{"compound": "O1 Sc3 Ta1", "space_group": "Pm-3m", "method": "GGA-PBEsol", "DOS within ~0.2 eV of EF [states/eV per atom]": 1.226, "Hill shear modulus [GPa]": 57.95, "VRH-averaged elastic modulus E [GPa]": 149.1, "elastic constant C11 [GPa]": 170.2, "elastic constant C12 [GPa]": 89.73, "elastic constant C44 [GPa]": 74.00}
{"compound": "H6 Lu1 Na1 Ru1", "space_group": "F-43m", "method": "HSEsol+SOC", "theoretical band gap Eg [eV]": 3.9}
{"compound": "Cu1 Hf1 Sn1", "space_group": "P6_3mc", "method": "GGA-PBEsol", "DOS within ~0.2 eV of EF [states/eV per atom]": 0.381}
{"compound": "As1 La2 S1", "space_group": "P4/mmm", "method": "GGA-PBEsol", "θD from elastic constants [K]": 303.4}
{"compound": "As2 S6 Ti1", "space_group": "R3", "method": "rVV10", "mean atomic volume [Å³ per atom]": 24}
{"compound": "As1 Ba1 Ge1 Ru2", "space_group": "I4mm", "method": "HISS", "DOS within ~0.2 eV of EF [states/eV per atom]": 0.297}
{"compound": "F1 I2 K1 Sn1", "space_group": "P2_1/m", "method": "LDA", "enthalpy of formation [eV atom⁻¹]": -1.7}
{"compound": "Cu1 Te2 Tl1", "space_group": "I-42d", "method": "r²SCAN+SOC", "enthalpy of formation [eV atom⁻¹]": -0.2, "measured": "Cu1 Te2 Tl1 (phase not stated): formation enthalpy = -72.6 kJ/mol (298 K, EMF)"}